First-principles data

With HSE06, we obtain for Ni2CuSn in I-4m2 a density of states within about 0.2 eV of the Fermi level of 0.380 states/eV per atom and a mean Fermi velocity of 8.490 10⁵ m/s.
Calculations on Hf3Ti2In in Cmmm (at 1.5 GPa) with MS-PBEl yield a density of states within about 0.2 eV of the Fermi level of 1.235 states/eV per atom.